{"formula": "magnesium tantalum oxide (MgTaO3)", "sg": "Cmcm", "xc": "SevenNet-0 (machine-learned potential)", "lowest Γ-point phonon frequency excluding acoustic modes (imaginary reported as negative) [1/cm]": -81.68}
{"formula": "LiLa2NbO6", "sg": "R3", "xc": "BEEF-vdW", "cell volume per atom [Å^3/atom]": 13.0}